{"formula": "HfNi6Si", "sg": "P4/mmm", "xc": "r2SCAN", "net magnetic moment μ [μB/atom]": 0.00}
{"formula": "manganese gallium boride MnGaB", "sg": "Imma, No. 74", "xc": "r2SCAN", "remark": "the magnetic order is undecided", "net magnetic moment μ [μB/atom]": 0.70}
{"formula": "lanthanum niobium sulfide LaNbS3", "sg": "Pnma, No. 62", "xc": "r²SCAN+rVV10", "net magnetic moment μ [μB/atom]": 0.00}
{"formula": "Ca4SiO2", "sg": "C2/m, No. 12", "xc": "r2SCAN", "net magnetic moment μ [μB/atom]": 0.00}
{"formula": "silver gallium niobium sulfide AgGaNb2S5", "sg": "C2, No. 5", "xc": "r²SCAN+rVV10", "net magnetic moment μ [μB/atom]": 0.00}
{"formula": "PbBi2MgO8", "sg": "P-421m", "xc": "r2SCAN", "net magnetic moment μ [μB/atom]": 0.00}
{"formula": "cubic cobaltous oxide", "sg": "Fm-3m, No. 225", "xc": "HSE06", "net magnetic moment μ [μB/atom]": 0.00}
{"formula": "BaY2WTe6", "sg": "P-3m1", "xc": "r2SCAN", "remark": "the magnetic order is undecided", "net magnetic moment μ [μB/atom]": 0.19}